{"formula": "strontium boride", "sg": "Pm-3m", "case": "lattice parameters set to LaB6 values", "xc": "r²SCAN", "longitudinal speed of sound in a polycrystal [km/s]": 9.772, "transverse speed of sound in a polycrystal [km/s]": 5.977, "elastic Debye temperature [K]": 905.1, "experimental value": "unstrained SrB6 (Pm-3m): Debye temperature 889 K"}
{"formula": "Hg1 S4 Sc2", "sg": "P-42m", "case": "lattice parameters set to HgGa2S4 values", "xc": "LDA", "calculated smallest direct gap [eV]": 1.330}
{"formula": "Al2PAs", "sg": "Cm", "case": "+1.6% biaxial strain in the (001) plane", "xc": "LDA", "remark": "doubtful", "mean electron effective mass [m_e]": 0.33}
{"formula": "Pd2GeSi", "sg": "P4mm", "xc": "MS2", "density of states within about 0.2 eV of the Fermi level [states/eV per atom]": 0.247, "mean Fermi velocity [10⁵ m/s]": 7.605}